* Al₄BAs₃Bi₂ (R3m), keeping the Al₄BAs₃Sb₂ lattice: DFT (PBEsol) density of states within about 0.2 eV of the Fermi energy 0.103 states/eV per atom
* CdZrZnSn (Pmmm): BLYP density of states within about 0.2 eV of the Fermi energy 0.376 states/eV per atom, ⟨vF⟩ 6.342 10⁵ m/s
* HfTaNbC₃ (Imm2): hybrid DFT (HSE06) density of states within about 0.2 eV of the Fermi energy 0.243 states/eV per atom
* CuAl₅ (Pmmm): mBEEF density of states within about 0.2 eV of the Fermi energy 0.325 states/eV per atom
* Nb2Ni3Co (R-3m), at 2.5 GPa: DFT (PBEsol) density of states within about 0.2 eV of the Fermi energy 1.533 states/eV per atom
* ε-dititanium nitride (P4₂/mnm), under uniaxial strain of +0.75% in the [110] direction: hybrid DFT (HSE06) density of states within about 0.2 eV of the Fermi energy 0.350 states/eV per atom, strain energy Es 0.822 meV/atom, σ (uniaxial, tension positive) 2.896 GPa
* antiperovskite Mn₃PtN: optB88-vdW+SOC (remark: not the ground state) density of states within about 0.2 eV of the Fermi energy 0.852 states/eV per atom, maximum local spin moment 3.090 μ_B, magnitude of the largest atomic orbital magnetic moment 0.071 μ_B
* ScZrW₄ (F4̄3m): DFT (LDA) density of states within about 0.2 eV of the Fermi energy 0.646 states/eV per atom
* Pd₃S₂ (R32): SCAN density of states within about 0.2 eV of the Fermi energy 0.352 states/eV per atom
* aluminum monotelluride (AlTe) (Fm3̄m): TASK density of states within about 0.2 eV of the Fermi energy 0.399 states/eV per atom, ⟨vF⟩ 10.59 10⁵ m/s
* B19 TiAu (Pmma), +1.5% biaxial strain in the (001) plane: DFT (PBEsol) (remark: doubtful: the average over energy may be far from the value at the Fermi level itself, and can even change the other way) density of states within about 0.2 eV of the Fermi energy 1.016 states/eV per atom
* SrMgAgSn₂ (I4̄m2): OFR2 density of states within about 0.2 eV of the Fermi energy 0.220 states/eV per atom
* TiNi2Cu (I-4m2): DFT (PBEsol) density of states within about 0.2 eV of the Fermi energy 0.363 states/eV per atom, ⟨vF⟩ 4.220 10⁵ m/s, polycrystalline shear modulus in the Voigt-Reuss-Hill approximation 85.89 GPa, Hill Young's modulus EH 225.0 GPa, C11 268.9 GPa, C12 183.9 GPa
* WPd₃ (I4/mmm), under uniaxial strain of +2% in the [110] direction: DFT (PBEsol) density of states within about 0.2 eV of the Fermi energy 0.678 states/eV per atom, ⟨vF⟩ 3.817 10⁵ m/s, strain energy Es 5.110 meV/atom, σ (uniaxial, tension positive) 5.353 GPa
* Cr₄N (Cmmm), at a pressure of 7.5 GPa: DFT (PBEsol) density of states within about 0.2 eV of the Fermi energy 1.022 states/eV per atom
* Nb₃W₂Mo₄ (P3̄m1): HSE12 (remark: doubtful) density of states within about 0.2 eV of the Fermi energy 0.371 states/eV per atom
* NbCoMo₄ (Cmmm), keeping the NbWMo₄ lattice: DFT (r2SCAN) density of states within about 0.2 eV of the Fermi energy 0.837 states/eV per atom, spin polarisation in the vicinity of the Fermi level 14.94 %, maximum local spin moment 1.985 μ_B
* La2YO3 (P-3m1), +2.4% biaxial strain in the (0001) plane: DFT (PBEsol) density of states within about 0.2 eV of the Fermi energy 0.428 states/eV per atom, strain energy Es 10.47 meV/atom, mean in-plane stress (negative in compression) 4.637 GPa
* iron chromium sulfide (FeCr₂S₄) (C2/m), (001) in-plane biaxial strain of -2.4%, no out-of-plane cell relaxation: optB88-vdW density of states within about 0.2 eV of the Fermi energy 0.656 states/eV per atom
* CuTe₂S (Cm), keeping the AgTe₂S lattice: optB88-vdW density of states within about 0.2 eV of the Fermi energy 0.405 states/eV per atom, ⟨vF⟩ 4.524 10⁵ m/s, polarization-averaged intraband plasma energy 3.197 eV, direction-averaged ρλ 27.45 10⁻¹⁶ Ω m²
* In₂B₃AsBi₄ (R3m): HSE12s density of states within about 0.2 eV of the Fermi energy 0.319 states/eV per atom
* Ru₂GeAl (P4/mmm): r2SCAN+rVV10 density of states within about 0.2 eV of the Fermi energy 0.471 states/eV per atom, ⟨vF⟩ 5.085 10⁵ m/s
* IrSnSe₄ (C2/m), (100) in-plane biaxial strain of +1.6%, no out-of-plane cell relaxation: vdW-DF3-opt2 density of states within about 0.2 eV of the Fermi energy 0.686 states/eV per atom
* TaNi₆Sn (P4/mmm): BEEF-vdW density of states within about 0.2 eV of the Fermi energy 0.621 states/eV per atom
* TaRh (P4/mmm): MS2 density of states within about 0.2 eV of the Fermi energy 0.751 states/eV per atom, ⟨vF⟩ 6.303 10⁵ m/s
* CoPdSi (F4̄3m): DFT (r2SCAN) density of states within about 0.2 eV of the Fermi energy 0.573 states/eV per atom, ⟨vF⟩ 4.871 10⁵ m/s, polycrystalline shear modulus in the Voigt-Reuss-Hill approximation 66.53 GPa, Hill Young's modulus EH 178.9 GPa, C11 330.1 GPa, C12 122.4 GPa
* Ta3Mo (Cmcm): BLYP density of states within about 0.2 eV of the Fermi energy 1.067 states/eV per atom
* Ti₄N₃ (Cmmm): hybrid DFT (HSE06) density of states within about 0.2 eV of the Fermi energy 0.396 states/eV per atom
* elemental silver (Ag), (110) in-plane biaxial strain of +1.5%, no out-of-plane cell relaxation: DFT (r2SCAN) density of states within about 0.2 eV of the Fermi energy 0.263 states/eV per atom, ⟨vF⟩ 14.58 10⁵ m/s, polarization-averaged intraband plasma energy 9.222 eV, direction-averaged ρλ 8.673 10⁻¹⁶ Ω m², strain energy Es 5.070 meV/atom, mean in-plane stress (negative in compression) 3.111 GPa; vs experiment: unstrained Ag (Fm-3m): plasma energy = 8.88 eV (Drude fit to reflectance)
* Ni₃In₂Se₂ (R3̄m), (112̄0) plane strained biaxially by -0.75%: DFT (PBEsol) density of states within about 0.2 eV of the Fermi energy 0.531 states/eV per atom, strain energy Es 0.850 meV/atom, mean in-plane stress (negative in compression) -1.106 GPa
* dihafnium silicide (Hf₂Si) (I4/mcm): BEEF-vdW density of states within about 0.2 eV of the Fermi energy 0.405 states/eV per atom
* BaCa (Pm-3m): DFT (PBEsol) density of states within about 0.2 eV of the Fermi energy 1.693 states/eV per atom, ⟨vF⟩ 2.475 10⁵ m/s, polycrystalline shear modulus in the Voigt-Reuss-Hill approximation 5.79 GPa, Hill Young's modulus EH 15.00 GPa, C11 14.40 GPa, C12 11.17 GPa